Simulation summary

rev-vdW-DF2 predicts that SiH2(NEt2)2 adsorbed on bare Ir(111) (coverage 0.63 per nm², intact) (remark: at best metastable, as a reacted form is lower in r2SCAN+rVV10) has a shortest bond from adsorbate H to surface Ir of 1.94 Å.